Calculated properties

Br₈LiRb₃Tl₄ (No. 12); r²SCAN+rVV10; calculated band gap: 3.27 eV
KLiLa2Br8 (P2/m); DFT-HSE06; calculated band gap: 4.65 eV
CuSe₃SrV (No. 11); DFT-r2SCAN; calculated band gap: 0.00 eV
CoH₆K₃ (No. 62); DFT-HSE06; calculated band gap: 4.27 eV
Fe₁₇InO₂₄ (No. 44); r²SCAN+U; calculated band gap: 0.54 eV
GaSe₆Sn₄ (No. 9); DFT-HSE06; calculated band gap: 0.00 eV
PdS₄Ti₂ (No. 12); DFT-HSE06; calculated band gap: 0.00 eV
Ca₂O₈W₃ (No. 8); DFT-HSE06; calculated band gap: 1.98 eV
K₆MgO₄ (No. 186); GW (G0W0 from r²SCAN); calculated band gap: 3.99 eV
Yb5Re2O12 (C2/m); DFT-HSE06; calculated band gap: 0.44 eV
Br₅KLiSc (No. 15); DFT-HSE06; calculated band gap: 4.30 eV
La3CO2 (Fddd); DFT-HSE06; calculated band gap: 0.00 eV